Relaxed structures from a DFT study of Cu substituting for Si at the (103)[010] symmetric tilt grain boundary in C11b WSi2

They can include metastable forms and reference structures, such as a clean host or a free molecule. Learned potentials proposed many of the starting structures, and made any amorphous part.

A periodic cell (CuSi139W70), relaxed in r2SCAN with the first 15 atoms held:
210
Lattice="8.029 -6.1993 0 8.029 6.1993 0 0 0 28.3494" pbc="T T T"
Si 8.029 -5.702 0
W 6.423 -3.681 0
W 9.635 -3.681 0
Si 4.817 -1.635 0
Si 8.029 -1.635 0
Si 11.241 -1.635 0
Si 3.212 0.497 0
Si 6.423 0.497 0
Si 9.635 0.497 0
Si 12.846 0.497 0
W 4.817 2.518 0
W 8.029 2.518 0
W 11.241 2.518 0
Si 6.423 4.564 0
Si 9.635 4.564 0
Si 8.029 -4.107 2.03
Si 3.212 -2.025 2.029
Si 6.424 -2.025 2.029
Si 9.635 -2.025 2.029
Si 12.847 -2.025 2.029
W 1.606 0.031 2.043
W 4.817 0.031 2.044
W 8.029 0.031 2.043
W 11.24 0.031 2.043
W 14.452 0.031 2.043
Si 3.212 2.092 2.03
Si 6.423 2.092 2.03
Si 9.635 2.092 2.03
Si 12.847 2.092 2.03
Si 8.029 4.175 2.028
Si 6.424 -4.513 4.068
Si 9.635 -4.513 4.068
W 4.818 -2.453 4.055
W 8.03 -2.453 4.055
W 11.241 -2.453 4.055
Si 3.212 -0.397 4.053
Si 6.424 -0.397 4.053
Si 9.635 -0.397 4.053
Si 12.846 -0.397 4.053
Si 4.818 1.687 4.068
Si 8.029 1.687 4.067
Si 11.241 1.687 4.068
W 6.424 3.747 4.055
W 9.635 3.747 4.055
Si 8.029 5.802 4.053
W 8.03 -4.946 6.08
Si 6.423 -2.886 6.071
Si 9.635 -2.885 6.071
Si 1.606 -0.805 6.091
Si 4.818 -0.806 6.091
Si 8.029 -0.806 6.092
Si 11.241 -0.806 6.092
Si 14.453 -0.806 6.09
W 3.211 1.254 6.08
W 6.423 1.253 6.08
W 9.635 1.253 6.081
W 12.846 1.253 6.08
Si 4.818 3.314 6.071
Si 8.029 3.314 6.07
Si 11.24 3.314 6.071
Si 4.817 -3.3 8.117
Si 8.029 -3.298 8.118
Si 11.24 -3.298 8.118
W 3.21 -1.238 8.101
W 6.422 -1.239 8.099
W 9.635 -1.239 8.105
W 12.848 -1.239 8.1
Si 1.606 0.824 8.099
Si 4.817 0.821 8.097
Si 8.029 0.82 8.098
Si 11.241 0.82 8.098
Si 14.452 0.821 8.097
Si 6.424 2.899 8.117
Si 9.635 2.899 8.118
W 8.03 4.962 8.101
Si 8.029 -5.783 10.134
W 6.423 -3.73 10.122
W 9.635 -3.722 10.13
Si 4.815 -1.671 10.118
Si 8.031 -1.668 10.13
Si 11.238 -1.668 10.129
Si 3.211 0.417 10.134
Si 6.422 0.412 10.135
Si 9.635 0.404 10.144
Si 12.848 0.412 10.135
W 4.818 2.47 10.122
W 8.03 2.467 10.126
W 11.239 2.467 10.125
Si 6.425 4.528 10.118
Si 9.635 4.527 10.119
W 1.606 -0.016 12.136
W 4.814 -0.017 12.137
W 8.003 -0.002 12.129
W 11.267 -0.002 12.129
W 14.456 -0.017 12.137
Si 8.035 -4.151 12.156
Si 3.21 -2.077 12.15
Si 6.426 -2.079 12.152
Si 12.844 -2.079 12.152
Si 9.635 -2.028 12.218
Si 3.205 2.048 12.155
Si 6.422 2.04 12.165
Si 9.635 2.026 12.174
Si 12.848 2.04 12.165
Si 8.031 4.122 12.15
Si 6.43 -4.541 14.175
Si 9.635 -4.544 14.175
W 4.812 -2.492 14.175
W 8.001 -2.547 14.175
W 11.269 -2.547 14.175
Si 3.215 -0.474 14.175
Si 6.429 -0.49 14.175
Si 12.84 -0.49 14.175
Cu 9.635 -0.387 14.175
Si 8.063 1.65 14.175
Si 11.207 1.65 14.175
Si 4.811 1.659 14.175
W 6.428 3.707 14.175
W 9.635 3.72 14.175
Si 8.025 5.726 14.175
Si 9.635 -2.028 16.132
Si 8.035 -4.152 16.194
Si 3.21 -2.077 16.2
Si 6.426 -2.079 16.198
Si 12.844 -2.079 16.198
W 1.606 -0.016 16.215
W 4.814 -0.017 16.212
W 8.003 -0.002 16.221
W 11.267 -0.002 16.221
W 14.456 -0.017 16.212
Si 3.205 2.048 16.194
Si 6.422 2.04 16.185
Si 9.635 2.025 16.176
Si 12.848 2.04 16.185
Si 8.031 4.122 16.2
Si 8.029 -5.783 18.216
W 6.423 -3.73 18.228
W 9.635 -3.722 18.22
Si 4.815 -1.671 18.231
Si 8.031 -1.668 18.22
Si 11.238 -1.669 18.22
Si 3.212 0.416 18.216
Si 6.422 0.412 18.215
Si 9.635 0.404 18.206
Si 12.848 0.412 18.215
W 4.819 2.47 18.228
W 8.03 2.467 18.224
W 11.24 2.467 18.224
Si 6.425 4.528 18.231
Si 9.635 4.526 18.231
Si 4.817 -3.3 20.233
Si 8.029 -3.298 20.232
Si 11.24 -3.298 20.232
W 3.211 -1.238 20.249
W 9.635 -1.239 20.245
Si 6.424 2.899 20.232
Si 9.635 2.899 20.232
W 8.03 4.962 20.249
W 6.422 -1.239 20.25
W 12.848 -1.239 20.25
Si 1.606 0.824 20.251
Si 4.817 0.821 20.253
Si 8.029 0.82 20.252
Si 11.241 0.82 20.252
Si 14.452 0.821 20.253
W 8.029 -4.946 22.269
Si 6.423 -2.886 22.279
Si 9.635 -2.885 22.279
Si 1.606 -0.805 22.259
Si 4.817 -0.806 22.259
Si 8.029 -0.806 22.258
Si 11.241 -0.806 22.258
Si 14.452 -0.806 22.259
W 3.211 1.254 22.269
W 6.423 1.253 22.27
W 9.635 1.253 22.269
W 12.846 1.253 22.27
Si 4.817 3.314 22.279
Si 8.029 3.314 22.279
Si 11.24 3.314 22.279
Si 6.423 -4.512 24.282
Si 9.635 -4.512 24.282
W 4.817 -2.453 24.295
W 8.029 -2.453 24.295
W 11.24 -2.453 24.294
Si 3.212 -0.397 24.297
Si 6.423 -0.397 24.297
Si 9.635 -0.397 24.297
Si 12.846 -0.397 24.297
Si 4.817 1.687 24.282
Si 8.029 1.687 24.282
Si 11.241 1.687 24.282
W 6.423 3.747 24.295
W 9.635 3.747 24.294
Si 8.029 5.803 24.297
Si 8.029 -4.107 26.319
Si 3.212 -2.025 26.321
Si 6.423 -2.025 26.321
Si 9.635 -2.025 26.321
Si 12.846 -2.025 26.321
W 1.605 0.031 26.306
W 4.817 0.031 26.306
W 8.029 0.031 26.306
W 11.24 0.031 26.306
W 14.451 0.031 26.306
Si 3.212 2.092 26.319
Si 6.423 2.092 26.319
Si 9.635 2.092 26.319
Si 12.846 2.092 26.319
Si 8.029 4.175 26.321

A periodic cell (CuSi139W70), relaxed in r2SCAN with the first 15 atoms held:
210
Lattice="8.029 -6.1993 0 8.029 6.1993 0 0 0 28.3494" pbc="T T T"
Si 8.029 -5.702 0
W 6.423 -3.681 0
W 9.635 -3.681 0
Si 4.817 -1.635 0
Si 8.029 -1.635 0
Si 11.241 -1.635 0
Si 3.212 0.497 0
Si 6.423 0.497 0
Si 9.635 0.497 0
Si 12.846 0.497 0
W 4.817 2.518 0
W 8.029 2.518 0
W 11.241 2.518 0
Si 6.423 4.564 0
Si 9.635 4.564 0
Si 8.029 -4.107 2.03
Si 3.212 -2.025 2.029
Si 6.424 -2.025 2.028
Si 9.635 -2.025 2.028
Si 12.846 -2.025 2.029
W 1.606 0.031 2.042
W 4.817 0.031 2.043
W 8.029 0.031 2.042
W 11.241 0.031 2.043
W 14.452 0.031 2.043
Si 3.212 2.092 2.03
Si 6.423 2.093 2.03
Si 9.635 2.093 2.03
Si 12.847 2.092 2.03
Si 8.029 4.175 2.029
Si 6.424 -4.513 4.068
Si 9.635 -4.513 4.068
W 4.818 -2.452 4.055
W 8.029 -2.452 4.054
W 11.24 -2.453 4.054
Si 3.211 -0.397 4.053
Si 6.423 -0.397 4.053
Si 9.635 -0.397 4.052
Si 12.846 -0.397 4.053
Si 4.817 1.687 4.068
Si 8.029 1.687 4.067
Si 11.241 1.687 4.067
W 6.423 3.747 4.055
W 9.635 3.747 4.055
Si 8.029 5.803 4.053
W 8.029 -4.945 6.08
Si 6.423 -2.885 6.071
Si 9.634 -2.886 6.071
Si 1.606 -0.805 6.092
Si 4.818 -0.806 6.091
Si 8.029 -0.806 6.09
Si 11.24 -0.806 6.09
Si 14.451 -0.806 6.091
W 3.211 1.254 6.08
W 6.422 1.254 6.08
W 9.634 1.254 6.077
W 12.847 1.254 6.08
Si 4.816 3.314 6.071
Si 8.027 3.314 6.071
Si 11.241 3.314 6.071
Si 4.822 -3.3 8.119
Si 8.03 -3.298 8.118
Si 11.239 -3.298 8.118
W 3.214 -1.238 8.1
W 6.422 -1.238 8.102
W 9.634 -1.237 8.098
W 12.846 -1.238 8.102
Si 1.605 0.821 8.102
Si 4.814 0.822 8.099
Si 8.028 0.821 8.096
Si 11.24 0.821 8.096
Si 14.454 0.822 8.099
Si 6.418 2.899 8.119
Si 9.634 2.901 8.114
W 8.025 4.961 8.1
Si 8.029 -5.786 10.145
W 6.426 -3.73 10.131
W 9.634 -3.728 10.126
Si 4.817 -1.668 10.12
Si 8.032 -1.671 10.123
Si 11.235 -1.671 10.123
Si 3.209 0.414 10.145
Si 6.42 0.417 10.132
Si 9.634 0.415 10.129
Si 12.848 0.417 10.132
W 4.812 2.469 10.131
W 8.026 2.47 10.118
W 11.241 2.47 10.118
Si 6.422 4.532 10.12
Si 9.634 4.531 10.116
Si 6.425 -2.073 12.148
Si 12.842 -2.073 12.148
W 1.605 -0.07 12.123
W 8.028 0.001 12.127
W 11.239 0.001 12.127
Si 9.634 2.043 12.149
Si 8.087 -4.163 12.213
Si 3.216 -2.085 12.156
Si 9.634 -2.083 12.181
W 4.811 -0.014 12.152
W 14.456 -0.014 12.153
Si 3.151 2.036 12.213
Si 6.417 2.045 12.155
Si 12.851 2.045 12.155
Si 8.023 4.114 12.156
Cu 9.634 -4.562 14.174
Si 6.435 -4.51 14.175
W 4.809 -2.497 14.175
W 7.988 -2.417 14.175
W 11.28 -2.417 14.175
Si 6.43 -0.469 14.175
Si 9.634 -0.459 14.175
Si 12.839 -0.469 14.175
Si 3.194 -0.436 14.175
Si 4.804 1.689 14.175
Si 8.03 1.656 14.175
Si 11.239 1.656 14.175
W 6.43 3.703 14.175
W 9.634 3.681 14.175
Si 8.045 5.763 14.175
Si 8.088 -4.163 16.137
Si 3.152 2.036 16.137
Si 3.216 -2.085 16.194
Si 6.426 -2.073 16.202
Si 9.634 -2.083 16.169
Si 12.843 -2.073 16.202
W 1.606 -0.07 16.227
W 4.813 -0.014 16.197
W 8.03 0.001 16.223
W 11.241 0.001 16.222
W 14.458 -0.014 16.197
Si 6.418 2.044 16.195
Si 9.635 2.042 16.201
Si 12.851 2.045 16.195
Si 8.024 4.114 16.194
Si 8.03 -5.786 18.204
W 6.427 -3.73 18.219
W 9.635 -3.728 18.223
Si 4.818 -1.668 18.23
Si 8.033 -1.671 18.227
Si 11.236 -1.67 18.227
Si 3.21 0.414 18.204
Si 6.42 0.417 18.217
Si 9.634 0.415 18.22
Si 12.849 0.417 18.217
W 4.813 2.469 18.219
W 8.027 2.47 18.231
W 11.242 2.47 18.231
Si 6.423 4.532 18.23
Si 9.634 4.531 18.234
Si 4.822 -3.3 20.231
Si 8.03 -3.298 20.232
Si 11.239 -3.298 20.232
W 6.422 -1.238 20.248
W 12.847 -1.238 20.248
Si 1.605 0.821 20.248
Si 6.418 2.899 20.231
Si 9.635 2.901 20.236
W 3.215 -1.238 20.25
W 9.635 -1.237 20.252
Si 4.814 0.822 20.25
Si 8.028 0.821 20.254
Si 11.241 0.821 20.254
Si 14.455 0.822 20.25
W 8.026 4.961 20.25
W 8.029 -4.945 22.269
Si 6.423 -2.885 22.279
Si 9.634 -2.885 22.279
Si 1.606 -0.805 22.258
Si 4.818 -0.805 22.259
Si 8.029 -0.805 22.259
Si 11.24 -0.805 22.26
Si 14.451 -0.805 22.259
W 3.211 1.254 22.269
W 6.422 1.254 22.27
W 9.634 1.254 22.272
W 12.847 1.254 22.27
Si 4.817 3.315 22.279
Si 8.028 3.314 22.279
Si 11.241 3.314 22.279
Si 6.423 -4.512 24.282
Si 9.635 -4.512 24.282
W 4.817 -2.452 24.295
W 8.029 -2.452 24.296
W 11.24 -2.452 24.296
Si 3.211 -0.397 24.297
Si 6.423 -0.397 24.297
Si 9.634 -0.397 24.297
Si 12.846 -0.397 24.297
Si 4.817 1.687 24.282
Si 8.029 1.687 24.282
Si 11.241 1.687 24.282
W 6.423 3.747 24.295
W 9.634 3.747 24.295
Si 8.029 5.803 24.297
Si 8.029 -4.107 26.319
Si 3.212 -2.025 26.32
Si 6.423 -2.025 26.321
Si 9.635 -2.025 26.321
Si 12.846 -2.025 26.321
W 1.605 0.031 26.307
W 4.816 0.031 26.307
W 8.028 0.031 26.307
W 11.24 0.031 26.307
W 14.451 0.031 26.307
Si 3.211 2.093 26.319
Si 6.423 2.093 26.319
Si 9.635 2.093 26.319
Si 12.846 2.093 26.319
Si 8.029 4.175 26.321

A periodic cell (CuSi139W70), relaxed in r2SCAN with the first 15 atoms held:
210
Lattice="8.029 -6.1993 0 8.029 6.1993 0 0 0 28.3494" pbc="T T T"
Si 8.029 -5.702 0
W 6.423 -3.681 0
W 9.635 -3.681 0
Si 4.817 -1.635 0
Si 8.029 -1.635 0
Si 11.241 -1.635 0
Si 3.212 0.497 0
Si 6.423 0.497 0
Si 9.635 0.497 0
Si 12.846 0.497 0
W 4.817 2.518 0
W 8.029 2.518 0
W 11.241 2.518 0
Si 6.423 4.564 0
Si 9.635 4.564 0
Si 8.029 -4.11 2.031
Si 3.212 -2.029 2.03
Si 6.423 -2.029 2.029
Si 9.635 -2.029 2.029
Si 12.847 -2.029 2.03
W 1.606 0.028 2.038
W 4.818 0.028 2.039
W 8.029 0.029 2.039
W 11.24 0.028 2.039
W 14.452 0.028 2.038
Si 3.212 2.089 2.031
Si 6.423 2.09 2.031
Si 9.635 2.089 2.031
Si 12.847 2.089 2.031
Si 8.029 4.171 2.03
W 4.818 -2.457 4.05
W 8.029 -2.457 4.05
W 11.241 -2.457 4.05
Si 6.424 -4.519 4.067
Si 9.635 -4.519 4.067
Si 3.212 -0.403 4.053
Si 6.424 -0.402 4.052
Si 9.634 -0.402 4.052
Si 12.847 -0.403 4.053
Si 4.817 1.681 4.067
Si 8.029 1.682 4.067
Si 11.242 1.681 4.067
W 6.424 3.742 4.052
W 9.635 3.742 4.052
Si 8.029 5.797 4.054
W 8.029 -4.954 6.071
Si 6.423 -2.894 6.071
Si 9.635 -2.894 6.071
Si 1.607 -0.81 6.093
Si 4.819 -0.814 6.09
Si 8.029 -0.813 6.09
Si 11.24 -0.814 6.091
Si 14.452 -0.81 6.093
W 3.214 1.246 6.071
W 6.425 1.249 6.074
W 9.633 1.249 6.074
W 12.844 1.246 6.071
Si 4.817 3.308 6.071
Si 8.029 3.311 6.075
Si 11.241 3.308 6.071
Si 4.821 -3.313 8.114
Si 8.029 -3.312 8.116
Si 11.237 -3.313 8.114
W 3.215 -1.248 8.094
W 6.426 -1.243 8.092
W 9.632 -1.244 8.092
W 12.843 -1.248 8.094
Si 1.6 0.812 8.11
Si 4.818 0.812 8.095
Si 8.029 0.812 8.097
Si 11.239 0.813 8.095
Si 14.458 0.812 8.11
Si 6.421 2.895 8.116
Si 9.638 2.895 8.116
W 8.029 4.959 8.107
W 6.387 -3.73 10.088
W 9.671 -3.73 10.088
Si 4.826 -1.682 10.124
Si 8.029 -1.709 10.133
Si 11.232 -1.681 10.124
Si 3.212 0.4 10.129
Si 6.428 0.401 10.129
Si 9.63 0.401 10.13
Si 12.846 0.4 10.129
W 4.821 2.455 10.121
W 8.029 2.463 10.116
W 11.237 2.455 10.121
Si 6.424 4.532 10.119
Si 9.634 4.532 10.119
Si 8.029 -5.731 10.222
Si 3.226 -2.088 12.14
Si 12.831 -2.088 12.14
W 1.672 -0.08 12.15
W 14.386 -0.08 12.149
W 4.835 -0.015 12.135
W 8.029 -0.006 12.133
W 11.223 -0.015 12.135
Si 6.42 2.041 12.146
Si 9.638 2.041 12.146
Si 8.029 4.122 12.139
Cu 8.029 -4.164 12.246
Si 6.49 -2.146 12.168
Si 9.567 -2.145 12.168
Si 3.182 2.033 12.15
Si 12.876 2.033 12.15
Si 6.467 -4.511 14.123
Si 9.591 -4.511 14.123
Si 8.029 5.732 14.15
W 4.814 -2.493 14.18
W 11.244 -2.492 14.18
Si 3.22 -0.479 14.172
Si 6.424 -0.47 14.165
Si 9.634 -0.47 14.165
Si 12.839 -0.48 14.173
Si 4.817 1.663 14.163
Si 8.029 1.657 14.17
Si 11.241 1.663 14.164
W 6.425 3.696 14.183
W 9.633 3.696 14.183
W 8.029 -2.426 14.256
Si 8.029 -4.136 16.199
Si 3.207 -2.069 16.197
Si 6.418 -2.058 16.209
Si 9.64 -2.058 16.209
Si 12.851 -2.069 16.197
W 1.59 -0.003 16.211
W 4.805 -0.005 16.207
W 8.03 0.01 16.227
W 11.255 -0.004 16.208
W 14.469 -0.003 16.211
Si 6.422 2.05 16.195
Si 9.636 2.05 16.195
Si 3.195 2.05 16.182
Si 12.863 2.05 16.182
Si 8.029 4.127 16.195
Si 8.029 -5.774 18.216
W 6.42 -3.718 18.235
W 9.638 -3.718 18.235
Si 4.813 -1.659 18.235
Si 8.029 -1.658 18.238
Si 11.245 -1.659 18.235
Si 3.206 0.424 18.214
Si 6.422 0.426 18.22
Si 9.636 0.426 18.22
Si 12.852 0.424 18.214
W 4.817 2.477 18.227
W 8.029 2.48 18.235
W 11.241 2.477 18.227
Si 6.425 4.54 18.231
Si 9.633 4.54 18.231
Si 4.817 -3.291 20.238
Si 8.029 -3.289 20.239
Si 11.241 -3.29 20.238
Si 6.423 2.909 20.236
Si 9.636 2.909 20.236
W 3.211 -1.23 20.252
W 6.422 -1.229 20.254
W 9.637 -1.229 20.254
W 12.847 -1.23 20.252
Si 1.606 0.83 20.256
Si 4.816 0.829 20.255
Si 8.029 0.83 20.257
Si 11.242 0.829 20.255
Si 14.452 0.83 20.256
W 8.029 4.971 20.252
W 8.029 -4.939 22.273
Si 6.423 -2.878 22.283
Si 9.635 -2.878 22.283
Si 1.606 -0.799 22.262
Si 4.817 -0.799 22.263
Si 8.029 -0.799 22.262
Si 11.241 -0.799 22.263
Si 14.453 -0.799 22.262
W 3.212 1.26 22.273
W 6.422 1.261 22.273
W 9.635 1.261 22.273
W 12.846 1.26 22.273
Si 4.818 3.321 22.282
Si 8.029 3.321 22.282
Si 11.24 3.321 22.282
Si 6.423 -4.507 24.285
Si 9.635 -4.507 24.285
W 4.817 -2.448 24.297
W 8.029 -2.447 24.298
W 11.241 -2.448 24.297
Si 3.211 -0.392 24.3
Si 6.423 -0.392 24.299
Si 9.635 -0.392 24.299
Si 12.847 -0.392 24.299
Si 4.818 1.692 24.285
Si 8.029 1.692 24.285
Si 11.241 1.692 24.285
W 6.423 3.752 24.297
W 9.635 3.752 24.297
Si 8.029 5.807 24.3
Si 8.029 -4.103 26.322
Si 3.212 -2.022 26.323
Si 6.423 -2.022 26.324
Si 9.635 -2.022 26.324
Si 12.847 -2.022 26.323
W 1.605 0.034 26.308
W 4.817 0.034 26.308
W 8.029 0.034 26.308
W 11.24 0.034 26.308
W 14.452 0.034 26.308
Si 3.212 2.096 26.322
Si 6.423 2.096 26.322
Si 9.635 2.096 26.322
Si 12.847 2.096 26.322
Si 8.029 4.177 26.323

A periodic cell (CuSi139W70), relaxed in r2SCAN with the first 15 atoms held:
210
Lattice="8.029 -6.1993 0 8.029 6.1993 0 0 0 28.3494" pbc="T T T"
Si 8.029 -5.702 0
W 6.423 -3.681 0
W 9.635 -3.681 0
Si 4.817 -1.635 0
Si 8.029 -1.635 0
Si 11.241 -1.635 0
Si 3.212 0.497 0
Si 6.423 0.497 0
Si 9.635 0.497 0
Si 12.846 0.497 0
W 4.817 2.518 0
W 8.029 2.518 0
W 11.241 2.518 0
Si 6.423 4.564 0
Si 9.635 4.564 0
Si 8.029 -4.107 2.03
Si 3.212 -2.026 2.029
Si 6.424 -2.026 2.029
Si 9.635 -2.026 2.029
Si 12.847 -2.026 2.029
W 1.606 0.031 2.038
W 4.819 0.031 2.038
W 8.029 0.031 2.038
W 11.241 0.031 2.038
W 14.451 0.031 2.038
Si 3.212 2.092 2.031
Si 6.424 2.092 2.031
Si 9.635 2.092 2.03
Si 12.847 2.092 2.031
Si 8.029 4.173 2.028
W 4.818 -2.453 4.05
W 8.029 -2.453 4.049
W 11.241 -2.453 4.049
W 6.424 3.747 4.05
W 9.635 3.747 4.049
Si 6.422 -4.514 4.066
Si 9.635 -4.513 4.066
Si 3.213 -0.398 4.052
Si 6.424 -0.398 4.052
Si 9.635 -0.398 4.052
Si 12.846 -0.398 4.052
Si 4.819 1.686 4.066
Si 8.03 1.686 4.066
Si 11.24 1.686 4.066
Si 8.028 5.801 4.052
W 8.025 -4.945 6.068
Si 6.423 -2.885 6.07
Si 9.635 -2.886 6.071
Si 1.606 -0.805 6.088
Si 4.823 -0.808 6.093
Si 8.03 -0.806 6.091
Si 11.24 -0.805 6.091
Si 14.447 -0.808 6.093
W 3.215 1.254 6.068
W 6.425 1.254 6.074
W 9.635 1.255 6.072
W 12.844 1.254 6.074
Si 4.817 3.314 6.07
Si 8.029 3.314 6.069
Si 11.24 3.314 6.069
Si 4.816 -3.298 8.114
Si 8.025 -3.291 8.111
Si 11.245 -3.291 8.111
W 3.213 -1.239 8.092
W 6.425 -1.237 8.097
W 9.635 -1.232 8.094
W 12.845 -1.237 8.097
Si 1.606 0.823 8.088
Si 4.817 0.824 8.096
Si 8.033 0.817 8.104
Si 11.237 0.817 8.104
Si 14.452 0.824 8.096
Si 6.425 2.902 8.114
Si 9.635 2.9 8.113
W 8.027 4.96 8.092
Si 8.026 -5.78 10.13
W 9.635 -3.764 10.06
W 6.415 -3.724 10.119
Si 4.822 -1.665 10.117
Si 3.214 0.42 10.13
Si 6.426 0.415 10.129
Si 12.843 0.414 10.129
W 4.826 2.475 10.118
W 8.036 2.477 10.118
W 11.233 2.477 10.118
Si 6.418 4.535 10.117
Si 9.634 4.538 10.113
Si 8.091 -1.69 10.181
Si 11.178 -1.689 10.181
Si 9.635 0.397 10.162
Si 8.09 -4.071 12.13
Si 3.211 -2.066 12.143
Si 6.443 -2.058 12.149
Cu 9.635 -2.082 12.141
Si 12.826 -2.058 12.149
W 1.606 -0.007 12.138
W 4.797 -0.005 12.132
W 14.473 -0.005 12.132
Si 3.15 2.128 12.13
Si 8.029 4.133 12.143
W 7.967 0.056 12.155
W 11.302 0.056 12.155
Si 6.414 2.061 12.151
Si 9.634 2.055 12.157
Si 12.854 2.061 12.151
Si 9.635 -0.555 14.094
Si 6.43 -4.537 14.162
Si 9.635 -4.506 14.158
W 4.813 -2.485 14.178
W 7.985 -2.505 14.229
W 11.285 -2.505 14.229
Si 3.21 -0.466 14.167
Si 6.411 -0.47 14.177
Si 12.858 -0.47 14.178
Si 4.811 1.662 14.162
Si 8.028 1.668 14.174
Si 11.241 1.668 14.174
W 6.428 3.714 14.178
W 9.635 3.713 14.181
Si 8.031 5.734 14.167
Si 8.024 -4.158 16.195
Si 3.213 -2.07 16.198
Si 6.431 -2.085 16.204
Si 9.635 -2.082 16.197
Si 12.839 -2.085 16.204
W 1.606 -0.011 16.213
W 4.83 -0.014 16.213
W 8.043 -0.013 16.216
W 11.227 -0.013 16.216
W 14.441 -0.014 16.213
Si 3.216 2.042 16.195
Si 6.428 2.043 16.192
Si 9.635 2.037 16.188
Si 12.842 2.042 16.191
Si 8.028 4.13 16.198
Si 8.028 -5.783 18.22
W 6.418 -3.732 18.236
W 9.635 -3.735 18.235
Si 4.818 -1.67 18.235
Si 8.03 -1.672 18.234
Si 11.239 -1.672 18.234
Si 3.213 0.417 18.22
Si 6.43 0.412 18.215
Si 9.635 0.411 18.217
Si 12.84 0.412 18.215
W 4.823 2.468 18.237
W 8.03 2.472 18.23
W 11.239 2.472 18.23
Si 6.422 4.53 18.235
Si 9.635 4.531 18.232
Si 4.817 -3.3 20.238
Si 8.029 -3.3 20.238
Si 11.24 -3.3 20.238
Si 6.424 2.9 20.238
Si 9.635 2.902 20.238
W 3.212 -1.238 20.253
W 6.424 -1.238 20.253
W 9.635 -1.238 20.254
W 12.846 -1.238 20.253
Si 1.606 0.821 20.257
Si 4.819 0.82 20.256
Si 8.03 0.821 20.256
Si 11.24 0.822 20.256
Si 14.45 0.82 20.256
W 8.029 4.961 20.253
W 8.028 -4.946 22.274
Si 6.423 -2.885 22.283
Si 9.635 -2.885 22.283
Si 1.606 -0.805 22.263
Si 4.817 -0.805 22.263
Si 8.029 -0.806 22.262
Si 11.241 -0.806 22.262
Si 14.452 -0.805 22.263
W 3.212 1.254 22.274
W 6.424 1.254 22.274
W 9.634 1.254 22.273
W 12.845 1.254 22.274
Si 4.817 3.314 22.283
Si 8.029 3.314 22.283
Si 11.24 3.314 22.283
Si 6.423 -4.512 24.285
Si 9.635 -4.512 24.285
W 4.817 -2.452 24.297
W 8.029 -2.452 24.298
W 11.24 -2.452 24.298
Si 3.212 -0.397 24.3
Si 6.423 -0.397 24.3
Si 9.635 -0.397 24.3
Si 12.846 -0.397 24.3
Si 4.817 1.687 24.285
Si 8.029 1.687 24.285
Si 11.241 1.687 24.285
W 6.423 3.747 24.297
W 9.635 3.747 24.298
Si 8.029 5.802 24.3
Si 8.029 -4.106 26.322
Si 3.211 -2.025 26.323
Si 6.423 -2.025 26.323
Si 9.635 -2.025 26.323
Si 12.846 -2.025 26.323
W 1.605 0.031 26.308
W 4.816 0.032 26.308
W 8.028 0.032 26.308
W 11.24 0.032 26.308
W 14.452 0.032 26.308
Si 3.211 2.093 26.322
Si 6.423 2.093 26.322
Si 9.635 2.093 26.322
Si 12.846 2.093 26.322
Si 8.029 4.175 26.323
